Calculated properties

Task: estimate the DFT (r2SCAN) result for hexagonal InAuZr4C2 (P-6m2, No. 187).
Answer: orbital-resolved DOS at E_F for Zr 4d (eV⁻¹ per Zr atom) 0.68, orbital-resolved DOS at E_F for Au 5d (eV⁻¹ per Au atom) 0.087, orbital-resolved DOS at E_F for In 5s (eV⁻¹ per In atom) 0.031, orbital-resolved DOS at E_F for In 5p (eV⁻¹ per In atom) 0.22 and orbital-resolved DOS at E_F for C 2p (eV⁻¹ per C atom) 0.11

Task: estimate the DFT (r2SCAN) result for tetragonal Pd9Fe2Ta (P4/mmm, No. 123).
Answer: orbital-resolved DOS at E_F for Ta 5d (eV⁻¹ per Ta atom) 0.21, orbital-resolved DOS at E_F for Fe 3d (eV⁻¹ per Fe atom) 0.31 and orbital-resolved DOS at E_F for Pd 4d (eV⁻¹ per Pd atom) 0.19

Q: What does DFT (r2SCAN) give for orthorhombic Pd2YEu (Amm2, No. 38)?
A: The orbital-resolved DOS at E_F for Eu 5d (eV⁻¹ per Eu atom) is 0.55, the orbital-resolved DOS at E_F for Eu 4f (eV⁻¹ per Eu atom) is 0.70, the orbital-resolved DOS at E_F for Y 4d (eV⁻¹ per Y atom) is 0.73 and the orbital-resolved DOS at E_F for Pd 4d (eV⁻¹ per Pd atom) is 0.10.

Task: estimate the DFT (r2SCAN) result for rhombohedral InZnRhBa (R3m, No. 160).
Answer: orbital-resolved DOS at E_F for Ba 5d (eV⁻¹ per Ba atom) 0.77, orbital-resolved DOS at E_F for Rh 4d (eV⁻¹ per Rh atom) 0.68, orbital-resolved DOS at E_F for Zn 3d (eV⁻¹ per Zn atom) 0.014, orbital-resolved DOS at E_F for In 5s (eV⁻¹ per In atom) 0.056 and orbital-resolved DOS at E_F for In 5p (eV⁻¹ per In atom) 1.30